Simulation summary

When WC-type tungsten mononitride (under uniaxial strain of +0.5% in the [1$\bar{1}$00] direction) is calculated with PET-OMat-S (machine-learned potential), the strain energy is 0.447 meV atom⁻¹ and the uniaxial stress σ (positive in tension) is 2.599 GPa.
We ran DFT-PBEsol on ZnSiO$_{3}$ (zinc metasilicate) (Cm) (+2% biaxial (001) strain at constant perpendicular cell length) and found that its strain energy is 7.765 meV atom⁻¹ and its average in-plane normal stress (+ tensile, − compressive) is 6.344 GPa.
When ZrNbF$_{6}$ (Fm$\bar{3}$m) (biaxially strained by -0.5% in the (111) plane) is calculated with SevenNet-l3i5 (machine-learned potential), the strain energy is 0.066 meV atom⁻¹ and the average in-plane normal stress (+ tensile, − compressive) is -0.109 GPa.
We ran DFT-PBEsol on CsAu3Se2 (P-3m1) (-2.25% biaxial strain in the (10-10) plane, other dimensions held) and found that its strain energy is 3.196 meV atom⁻¹ and its average in-plane normal stress (+ tensile, − compressive) is -0.839 GPa.